r2SCAN+rVV10 predicts that monoclinic CrTl$_{2}$S$_{3}$ (#15) has a splitting between the top valence band and the next same-spin band of 0.17 eV.

r²SCAN gives hexagonal Co$_{3}$TbB$_{2}$ (#191) a largest sphere-integrated spin magnetic moment (4f moments omitted) of 0.62 μB.

r²SCAN predicts that tetragonal InAg$_{5}$Ca (#119) has a PDOS(E$_{F}$) of calcium 3d orbitals per eV per atom of Ca of 0.64, a PDOS(E$_{F}$) of silver 4d orbitals per eV per atom of Ag of 0.048, a PDOS(E$_{F}$) of indium 5s orbitals per eV per atom of In of 0.11 and a PDOS(E$_{F}$) of indium 5p orbitals per eV per atom of In of 0.58.

r²SCAN predicts that monoclinic Cu$_{2}$Si (#8) has a plasma frequency of 5.70 eV, a square root of the mean-square Fermi velocity of 7.81 ×10⁵ m/s, a ρλ of 13.0 ×10⁻¹⁶ Ω m², a smallest intraband plasma frequency of 5.60 eV, a maximum plasma frequency of 5.89 eV and a ρλ along the most favorable axis of 12.5 ×10⁻¹⁶ Ω m².